Task: estimate the vdW-DF-cx result for Ge1 O2 Sn1 (P4/nmm, No. 129).
Answer: lowest optical phonon frequency at Γ (imaginary shown as negative) 48.47 cm^-1

Experimentally, Ru1 Se2 (Pa-3) has an optical gap of 1.0 eV (300 K, direct).
Task: estimate the rSCAN result for Ru1 Se2 (Pnnm, No. 58).
Answer: theoretical bandgap 0.77 eV

When unstrained ZrNiSn (MgAgAs type, F-43m) is measured, the density is 7.81 g/cm³ (X-ray density, X-ray powder diffraction).
Task: estimate the GGA-PBEsol result for half-Heusler ZrNiSn (F-43m) (+1% biaxial strain in the (001) plane).
Answer: density 7.864 g/cm3, average distance from each atom to its closest neighbor 2.641 Å, d_min(Sn–first shell) 2.641 Å, maximum first-shell Sn–neighbour separation r_max 2.641 Å and lattice strain Δd/d_0 of the (001) planes -0.547 %

Task: estimate the GFN1-xTB (tight binding) result for Ge4 Si3 Sn3 (Cm, No. 8) (+1.6% biaxial strain in the (100) plane).
Answer: E_strain 4.606 meV atom⁻¹ and mean in-plane stress σ_∥ (positive = tensile) 1.756 GPa

Q: What does GGA-PBEsol give for a 2D form of Bi1 Cd1 Cl1 Se2?
A: The ionization energy is 5.68 eV.

Task: estimate the GGA-PBE result for Cd1 Pb1 Ti2 (Pmmm, No. 47).
Answer: lowest optical phonon frequency at Γ (imaginary shown as negative) 66.28 cm^-1

Q: What does SevenNet-0+D3(BJ) (machine-learned potential) give for C1 O8 Si3 (C2, No. 5)?
A: The volume is 11.6 Å3/atom.

Q: What does GGA-PBEsol give for Ge3C (P-4m2) (+1.2% biaxial strain in the (110) plane)?
A: The lattice strain Δd/d_0 of the (110) planes is -0.950 %.

Task: estimate the GGA-PBE result for Ru1 S4 V1 (P21/c, No. 14) (at 5 GPa).
Answer: DOS near E_F (about ±0.4 eV) 0.266 states/eV per atom, spin polarisation near the Fermi level 8.56 % and largest local spin magnetic moment μ_spin 2.256 Bohr magnetons

Task: estimate the GGA-PBEsol result for Co1 O6 Sr2 V1 (P4/mmm, No. 123) (at 8 GPa).
Answer: volume 10.5 Å3/atom

Q: What does GGA-PBEsol give for Ge1 O4 Si1 (P-421m, No. 113)?
A: The theoretical E_g^dir is 2.586 eV.

Q: What does rVV10 give for As1 B2 N1 (P-6m2, No. 187) (on the lattice of B2NP)?
A: The DOS near E_F (about ±0.2 eV) is 0.002 states/eV per atom.